First-principles data

LiSr4Si4N8F [No. 104] by r2SCAN meta-GGA → largest Pockels coefficient 0.54 pm/V, largest n3r 4.61 pm/V, largest n3r over the permittivity along the field 0.32 pm/V
Ba2(TeO2)(TeO3) [No. 6] by r2SCAN meta-GGA → largest Pockels coefficient 1.53 pm/V, largest n3r 11.5 pm/V, largest n3r over the permittivity along the field 1.17 pm/V
orthorhombic stannous fluoride by r2SCAN meta-GGA → largest Pockels coefficient 1.00 pm/V, largest n3r 5.90 pm/V, largest n3r over the permittivity along the field 0.50 pm/V
ordered Ga0.25Al0.75As [No. 215] by r2SCAN meta-GGA → largest Pockels coefficient 1.56 pm/V, largest n3r 41.8 pm/V, largest n3r over the permittivity along the field 3.81 pm/V, refractive index 2.994; vs experimental value: Ga0.25Al0.75As (alloy, F-43m): refractive index = 3.027 (film, at 1550 nm, m-line grating coupling)
ordered AgGaTe1.5S0.5 [No. 5] by r2SCAN and r2SCAN+rVV10 → largest Pockels coefficient 6.63 pm/V, largest n3r 181 pm/V, largest n3r over the permittivity along the field 15.3 pm/V
ZnIn2Se2S2 [No. 5] by r2SCAN and r2SCAN+rVV10 → largest Pockels coefficient 4.30 pm/V, largest n3r 69.0 pm/V, largest n3r over the permittivity along the field 7.11 pm/V
Mg4P6N12Se [No. 217] by r2SCAN meta-GGA → largest Pockels coefficient 1.00 pm/V, largest n3r 7.27 pm/V, largest n3r over the permittivity along the field 0.97 pm/V, refractive index 1.937
Ba2In2O5 [I-42m] by r2SCAN meta-GGA → largest Pockels coefficient 7.56 pm/V, largest n3r 64.4 pm/V, largest n3r over the permittivity along the field 4.35 pm/V